Computed values

Crystal, Method, Relative energy (starting structure = 0) [eV]
(001) surface of silicon after addition of 1 N and 3 H (geometry 266717), PBEsol, -0.32